Simulation summary

* CrIr in #123, (110) slab, 5.6-Å-thick slab: PBEsol+SOC (remark: doubtful: the cells may be in different spin or electronic states, so their differences needn't come from the stated change) DOS near E_F (about ±0.2 eV) 1.334 states/eV per atom
* Nb3W2Mo in #99: PBEsol DOS near E_F (about ±0.2 eV) 0.609 states/eV per atom, shear modulus (VRH average) 91.57 GPa, E_VRH 243.8 GPa, C11 415.9 GPa, C12 158.9 GPa, C13 157.7 GPa
* LaAu2Ag2 in #139: r²SCAN+SOC DOS near E_F (about ±0.2 eV) 0.403 states/eV per atom
* Ba2SrZn2Ga2 in #166, (11-20) slab, 6.7-Å-thick slab: HSE06 DOS near E_F (about ±0.2 eV) 0.603 states/eV per atom
* Y2Rh2Au in #127, (100) slab, 3.6-Å-thick slab: PBEsol (remark: doubtful) DOS near E_F (about ±0.2 eV) 0.625 states/eV per atom
* Cs2TcBr6, thin (110)-oriented layer, about 11 Å thick, orientation given in the ordered crystal's axes, with iodine in place of the outermost bromine: PBEsol DOS near E_F (about ±0.2 eV) 1.475 states/eV per atom
* Ti2NbAl9 in #71, (001) slab, 17.2-Å-thick slab: r2SCAN DOS near E_F (about ±0.2 eV) 0.446 states/eV per atom
* CoPd2Ni5 in Immm, (001) surface, 22.5 Å film: r2SCAN DOS near E_F (about ±0.2 eV) 1.006 states/eV per atom, spin polarization near E_F -72.45 %, largest on-site spin moment 2.054 μB
* HfNbInC in #164, (11-20) slab, 4.8-Å-thick slab: HSE06 DOS near E_F (about ±0.2 eV) 0.513 states/eV per atom
* ScZrRuIr in F-43m, (110) surface, 6.8 Å film: PBEsol (remark: doubtful) DOS near E_F (about ±0.2 eV) 0.783 states/eV per atom
* IrRh2NiAl4 in #166: r²SCAN+rVV10 DOS near E_F (about ±0.2 eV) 0.620 states/eV per atom
* IrCo4Ni3 in #156, (11-20) slab, 6.3-Å-thick slab: BLYP DOS near E_F (about ±0.2 eV) 1.329 states/eV per atom, spin polarization near E_F -56.11 %, largest on-site spin moment 1.911 μB
* SrCaAg2, thin (110)-oriented layer, thickness t ≈ 11 Å: PBEsol DOS near E_F (about ±0.2 eV) 0.724 states/eV per atom
* Ti2MoAl, thin (110)-oriented layer, thickness t ≈ 14 Å: LDA+SOC DOS near E_F (about ±0.2 eV) 0.947 states/eV per atom
* LaScCu4 in P6/mmm, (10-10) surface, 14.6 Å film: rev-vdW-DF2 DOS near E_F (about ±0.2 eV) 0.683 states/eV per atom
* WPtAu in P4/nmm: HSE06 DOS near E_F (about ±0.2 eV) 0.354 states/eV per atom
* HfTiCu in I4mm, (110) surface, 10.7 Å film: r²SCAN+D3(BJ)+SOC DOS near E_F (about ±0.2 eV) 1.010 states/eV per atom
* Sr2ZnAl3 in Cm, (010) surface, 9.4 Å film: HSE06 DOS near E_F (about ±0.2 eV) 0.561 states/eV per atom
* Ti2NbGe6 in #21: vdW-DF2 DOS near E_F (about ±0.2 eV) 0.366 states/eV per atom
* SrMgAu5 in #119: mBEEF DOS near E_F (about ±0.2 eV) 0.340 states/eV per atom
* CaRhSb2 in R3m, (11-20) surface, 8.5 Å film: PBEsol DOS near E_F (about ±0.2 eV) 0.337 states/eV per atom
* VPd in #123: LDA DOS near E_F (about ±0.2 eV) 0.942 states/eV per atom, mean magnitude of the group velocity on the Fermi surface 3.833 10⁵ m/s
* Pt4Ni3Ga in #139, (100) slab, 5.8-Å-thick slab: PBEsol DOS near E_F (about ±0.2 eV) 1.439 states/eV per atom, spin polarization near E_F -39.51 %, largest on-site spin moment 0.666 μB
* TbHg in #221, (110) slab, 10.4-Å-thick slab: PBEsol DOS near E_F (about ±0.2 eV) 4.360 states/eV per atom, spin polarization near E_F -77.89 %, largest on-site spin moment 5.751 μB